rutile SnO2, Al atom occupying a Sn lattice site paired with an Al atom occupying a Sn lattice site (Al_Sn–Al_Sn), charge -1, spin 1/2, about Cs symmetry, nucleus: O with 1 Al at 1.97 Å and 2 Sn at 2.07 to 2.08 Å, 2.79 Å from the atom with the most spin, mean of 2 alike
functional: DD-PBE0 on HSE06 geometries
¹⁷O A_iso: -4.11 MHz
anisotropic ¹⁷O hyperfine coupling constant b (A∥ = a + 2b): -4.16 MHz
oxygen-17 quadrupole coupling constant (QCC): 6.23 MHz
local spin population from Voronoi analysis: 0.022 electrons

isolated Mn adatom at the B-type step (triangular microfacet) on Ir(111)
functional: transition-state theory on RPBE with r2SCAN+rVV10's prefactor
remark: the same calculation in r2SCAN+rVV10 missed its lab check on barriers; only a scale, as the barrier is under 3 kT
per-path rate constant for adatom hopping on the terrace at 400 °C: 1.2e+11 s⁻¹